DFT results

bare β-Si3N4(0001), reaction MeOH → OMe* + H* (dissociative adsorption), 1.50 nm² cell
functional: r2SCAN+rVV10
remark: charges from the smooth valence density
total Bader charge of the atoms that came from the gas (with the products adsorbed): -0.29 e

α-cristobalite SiO2(101) slab terminated by 4.9 single Si–OH groups per nm² of surface, etch step (*O)3Si(SH) + HF(g) → (*O)2SiF(SH) + *OH (HF breaking the Si-O back bond), 1.63 nm² cell
functional: r2SCAN+rVV10
remark: charges from the smooth valence density
total Bader charge of the atoms that came from the gas (with the products adsorbed): -0.14 e